PBEsol on HSE06 geometries gives a Be<sub>Si</sub> center in diamond cubic silicon (charge -1, spin 1/2, about Cs symmetry, nucleus: Si with 4 Si at 2.36 to 2.37 Å, 5.8 Å from the atom with the most spin) (remark: probably depends on the cell's size; the isotropic part lacks core polarization) an A<sub>iso</sub>(²⁹Si) of -6.38 MHz and a silicon-29 dipolar hyperfine coupling constant (A∥ − A<sub>iso</sub>)/2 of -3.31 MHz.